Simulation summary

## alpha-Al2O3 in R-3c, Rh_Al defect, charge -1, spin 1/2, about C1 symmetry, nucleus: O with 3 Al at 1.77 to 1.89 Å and 1 Rh at 2.16 Å, 2.16 Å from the atom with the most spin
DD-PBE0 on HSE06 geometries results
isotropic part of the ¹⁷O hyperfine tensor: -77.3 MHz
A_dip(¹⁷O) (A∥ = A_iso + 2A_dip): -13.6 MHz
quadrupolar coupling constant χ of oxygen-17: 2.19 MHz
site spin magnetisation (Voronoi-cell integration): 0.079 electrons

## monoclinic HfO2 in P2_1/c, F_O–Si_Hf center, charge 0, spin 1/2, on the O site with 3 Hf at a mean 2.08 Å, about C1 symmetry, nucleus: O with 1 Si at 1.72 Å and 3 Hf at 2.19 to 2.37 Å, 1.72 Å from the atom with the most spin
DD-PBE0 on HSE06 geometries results
isotropic part of the ¹⁷O hyperfine tensor: -44.9 MHz
A_dip(¹⁷O) (A∥ = A_iso + 2A_dip): -6.31 MHz
quadrupolar coupling constant χ of oxygen-17: -3.01 MHz
site spin magnetisation (Voronoi-cell integration): 0.042 electrons

## monoclinic ZrO2 in P21/c, Nb on Zr's site next to Sc on Zr's site, charge +1, spin 1/2, about C1 symmetry, nucleus: O with 3 Zr at 2.06 to 2.23 Å, 2.61 Å from the atom with the most spin
DFT-HSE06 results
remark: a lower, rearranged state exists
isotropic part of the ¹⁷O hyperfine tensor: -16.4 MHz
A_dip(¹⁷O) (A∥ = A_iso + 2A_dip): -13.8 MHz
quadrupolar coupling constant χ of oxygen-17: -1.81 MHz
asymmetry parameter of the electric-field-gradient (EFG) tensor: 0.69
site spin magnetisation (Voronoi-cell integration): 0.080 electrons
s-projected spin magnetization within the atom's PAW sphere: 0.003 electrons

## ordered Hf0.5Zr0.5O2 in Pc, N_O–Si_Hf center, polar orthorhombic phase, Hf and Zr in alternate (001) planes, charge +2, spin 1/2, on the O site with 2 Hf and 2 Zr at a mean 2.19 Å, about C1 symmetry, nucleus: O with 1 N at 1.36 Å, 1 Zr at 2.15 Å and 1 Hf at 2.24 Å, 1.36 Å from the atom with the most spin
DD-PBE0 on HSE06 geometries results
isotropic part of the ¹⁷O hyperfine tensor: -21.1 MHz
A_dip(¹⁷O) (A∥ = A_iso + 2A_dip): -37.4 MHz
quadrupolar coupling constant χ of oxygen-17: -11.3 MHz
site spin magnetisation (Voronoi-cell integration): 0.208 electrons